Computed values

crystal & space group & case & functional & result \\
\hline
CsRbH2Br2Cl2 & C2 & - & SCAN+rVV10 & ΔH_mix relative to CsRbH₂Cl₄ (I422) and CsRbH₂Br₄ (I422) -6.692 meV/atom \\
vanadyl dibromide & Immm & isolated sheet, 3-layer-thick film & r2SCAN+rVV10 & ionization potential 6.59 eV \\
In₃PdIr₂Mg₃ & P-62m & - & PET-OMat-S (machine-learned potential) & incompressibility 96 GPa \\
In₄Cr₂Se₇S & Cm & - & PET-OMat-S (machine-learned potential) & aggregate shear-wave velocity VS 1.697 km s⁻¹; ΘD (elastic) 192.8 K \\